First-principles data

r²SCAN run on Ni2Si (I4/mmm), (111) surface, no spin finished: surface energy = 1.63 J/m2
r²SCAN run on CuCd2AlS4 (copper cadmium aluminum sulfide) (Cm), (11-1) face finished: surface energy = 0.41 J/m2